{"formula": "Sr2ZnO2I2", "sg": "I4/mmm", "xc": "r2SCAN+D4", "remark": "doubtful: it includes the strain energy of another functional's geometry", "formation energy [eV per atom]": -2.30}